Computed values

r2SCAN+rVV10 run on clean Si0.25Ge0.75(001)-2×1, band of the antisymmetric Ge-H stretch of GeH3 bonded to Si (one mode per cell) at the reacting site after the step GeH4(g) → GeH3* + H* (at the two atoms of one dimer (bare Si and bare Si)), computational cell 2.5 nm² in area (remark: the product may have lower forms) finished: mean length of the stretching bonds = 1.529 Å, Cartesian force constant between the bond's two atoms (along the bond) = 15.7 eV/Å²
ωB97X-D3(BJ) run on gaseous MgF(OH)⁻, doublet, anion of: fluoro(hydroxo)magnesium finished: Hirshfeld charge on the Mg atom = -0.01 e, Hirshfeld charge on the F atom = -0.50 e, Hirshfeld charge on the hydroxo ligand = -0.49 e, Hirshfeld spin population on the Mg atom = 0.90, Hirshfeld spin population on the F atom = 0.03, Hirshfeld spin population on the hydroxo ligand = 0.07